Computed values

| Compound | Symmetry | System | Method | Remark | Result |
|---|---|---|---|---|---|
| Cu2HgPbS4 | I-42m | - | r²SCAN+SOC | - | DOS within ~0.2 eV of EF 0.242 states/eV per atom |
| CoFeTiSi | F-43m | - | MACE-MPA-0 (machine-learned potential) | - | formation energy -0.67 eV per atom |
| Ac2SeSBr2 | P-4m2 | +1.5% equibiaxial strain in (001), other strain components zero | HSE12 | - | theoretical direct band gap 4.462 eV |
| CoPdHfSi2 | I-4m2 | - | DFT (r2SCAN) | - | product of resistivity and electron mean free path along the c direction 7.443 10⁻¹⁶ Ω m² |
| LuLa3S4 | Cmmm | - | PET-OMAD-S (machine-learned potential) | without LO-TO splitting | highest Γ-point phonon frequency 279 cm^-1 |
| Mo4W5 | I4/mmm | -3% equibiaxial strain in (100), other strain components zero | EAM (force field) | without LO-TO splitting | highest Γ-point phonon frequency 276 cm^-1 |
| Al4NP2As | P-4m2 | - | DFT (PBEsol) | - | Hill shear modulus 49.22 GPa; Young's modulus (Voigt–Reuss–Hill average) 126.4 GPa; stiffness matrix element C11 179.7 GPa; stiffness matrix element C12 55.14 GPa; stiffness matrix element C13 75.23 GPa |
| TiGeSi2O8 | Immm | ε_biax = +1.6% in the (001) plane | DFT (r2SCAN) | - | lowest Γ-point phonon frequency excluding acoustic modes (imaginary reported as negative) 126.8 cm^-1; mean electronic dielectric constant ε∞ 4.446; directionally averaged long-wavelength refractive index 2.109 |